First-principles data

| formula | system | theory | remark | NN distance around Nb [Å] |
|---|---|---|---|---|
| interstitial Nb impurity in hydrogenated silicon nitride dielectric (amorphous SiN:H, [H] = 20 at.%) | charge state q = 0, lowest-energy site per supercell, averaged over supercells | DFT-r2SCAN | this method missed its lab check; the glass is a bond-switching model | 1.83 |